DFT results

The etch step (*Si)2SiCl2 → the surface without it + SiCl2(g) (SiCl2 leaving; once the site has reacted with 1 Cl2) on (2×1)-reconstructed Si(100) carrying one Cl on every dimer atom (1.18 nm² cell) was studied in RPBE//r2SCAN+rVV10 (remark: r2SCAN+rVV10 missed its lab check on barriers; includes the strain of a crowded layer), where its activation barrier equals 0.53 eV, its reverse barrier (from the adsorbed products) equals 0.63 eV and its overall barrier (largest rise from any state to a later one, desorption included) equals 0.53 eV.

Within optB88-vdW//rev-vdW-DF2, CH$_{2}$ adsorbed on CH$_{3}$-precovered Mo(110) with 7.1 CH$_{3}$ per nm² (1.12 nm² cell) (remark: the same calculation in rev-vdW-DF2 missed its lab check on clean surfaces; the layer rearranges into a higher form than its reference, and a lower one may exist) is found to have a formation energy (against CH4(g) and H2(g)) of 0.84 eV and a change in adsorption energy from the clean surface (positive if weaker) of 0.54 eV.